At the PBEsol ΔSCF on r2SCAN+rVV10 geometries level, an F atom (in F3Si; bonded to Si; one of 2 alike) of reacted SiF4 (split into F3Si (on Hf and O) and F (on Hf)) on clean monoclinic HfO2(001) surface (coverage 0.95 per nm²) (remark: not checked against measurements; the surface is metastable, as it has a lower form; other products may be lower) shows a F 1s binding energy minus that of F bonded to Si in gaseous SiF4 of -1.43 eV.